r2SCAN meta-GGA gives Sr2ZrNbO6 (strontium zirconium niobium oxide) (P4/mmm) a density of states within about 0.2 eV of the Fermi energy of 0.214 states/eV per atom.

CHGNet 0.3.0 (machine-learned potential) gives Fe7Ge4 (iron germanide) (P-6m2) (+0.5% biaxial strain in the (11-20) plane) a cell volume per atom of 12.9 Å3/atom.

DFT (PBEsol) gives RuBC (P-6m2) (remark: not the ground state) a magnetic moment of 0.21 μB/atom.

MACE-MPA-0 (machine-learned potential) predicts that SnSi5C6 (P3m1) has a G_VRH of 132.7 GPa, a polycrystalline Young's modulus (Hill) of 325.6 GPa, an elastic modulus C11 of 390.4 GPa, an elastic modulus C12 of 115.1 GPa, an elastic modulus C13 of 78.74 GPa and an elastic modulus C33 of 461.2 GPa.

r2SCAN meta-GGA predicts that an isolated sheet of TaWTe4 (tantalum tungsten telluride) (-1.5% biaxial strain in its plane) has an E_vac − EF of 4.97 eV.

r2SCAN+D3(BJ) predicts that Al2AsSb (P-4m2) has a compression modulus of 67 GPa.

rev-vdW-DF2 gives TiWS2Se2 (P3m1) a density of states within about 0.2 eV of the Fermi energy of 0.322 states/eV per atom.

PET-OMat-S (machine-learned potential) gives Zn5S4Te (I-4m2) an elastic modulus C44 of 38.14 GPa, a Hill-averaged Poisson ratio of 0.296, a longitudinal sound velocity vl (polycrystalline) of 4.777 km s⁻¹, a transverse wave speed cT in a polycrystalline solid of 2.572 km s⁻¹ and a Debye temperature from elastic constants of 305.5 K.

revPBE predicts that BaCaNb2O6 (barium calcium niobium oxide) (P4/mmm) (-4.5% biaxial strain in the (001) plane, other dimensions held) (remark: doubtful) has a density of states within about 0.2 eV of the Fermi energy of 0.239 states/eV per atom.

MS2 gives Zr2NCl (P-6m2) (+1.2% biaxial strain in the (0001) plane) a density of states within about 0.2 eV of the Fermi energy of 0.397 states/eV per atom and a mean Fermi speed of 3.935 10⁵ m/s.

DFT (PBE) predicts that the Mo-Mn-Ru compound Mo6Mn4Ru5 (P42/mnm) has an E_f of 0.05 eV per atom.

LAK gives SrFe2TiO6 (strontium iron titanium oxide) (P4/mmm) a calculated bandgap energy of 0.00 eV.

PBE+D3(BJ) gives BeBrCl (Ima2) (+2% uniaxial strain along [001], other dimensions held) a conduction-band effective mass of 0.40 m_e.

PET-OMat-S (machine-learned potential) gives Be3NBi (Pmmm) a G_VRH of 42.31 GPa, a polycrystalline Young's modulus (Hill) of 110.4 GPa, a Hill-averaged Poisson ratio of 0.304, a longitudinal sound velocity vl (polycrystalline) of 4.867 km s⁻¹, a transverse wave speed cT in a polycrystalline solid of 2.581 km s⁻¹ and a Debye temperature from elastic constants of 364.6 K.

DFT-LDA gives AlGa2BN4 (Pm) (remark: doubtful: it includes the strain energy of another functional's geometry) an E_f of -0.95 eV per atom.

DFT (PBEsol) gives Sc2ZnSnO6 (scandium zinc tin oxide) (P-6m2) a crystal density of 5.101 g cm⁻³, a mean nearest-neighbour distance of 2.014 angstrom, a unit-cell parameter a of 3.490 angstrom, a c of 11.42 angstrom and a mean distance between the zinc site and the 3 closest atoms of 2.015 angstrom.

rSCAN predicts that CuAlSiSe4 (I-4) (+3% biaxial strain in the (001) plane) has a calculated bandgap energy of 1.80 eV.

DFT-LDA predicts that HfTe2 (hafnium telluride) (P-3m1) has a density of states within about 0.2 eV of the Fermi energy of 0.302 states/eV per atom.

PBE+D3(BJ) gives AlBAsSb (R3m) a lowest zone-center optical phonon frequency (negative if imaginary) of 77.95 cm⁻¹.

When ZrO2 (tetragonal, P42/nmc) is measured, the smallest direct gap is 5.87 eV (film, nanostructure, 5 nm layers in Al2O3 nanolaminate, Al2O3 absorption subtracted, optical transmission and reflection). RPBE gives t-ZrO2 a calculated minimum direct band gap of 4.199 eV.

DFT (PBE) predicts that Mg2Ni4Ag6B (magnesium nickel silver boride) (Fd-3m) has a cell volume per atom of 15.2 Å3/atom.

optB88-vdW predicts that GaCuSiO4 (Cc) (+3% biaxial strain in the (001) plane) has a calculated minimum direct band gap of 1.056 eV.

DFT (PBE) predicts that ScMn6Ge6 (scandium manganese germanide) (P6/mmm) (+3% uniaxial strain along [1-100]) has a magnetic moment of 0.90 μB/atom.

DFT (PBEsol) gives TiMg2SiO6 (R3) a conduction-band effective mass of 2.09 m_e.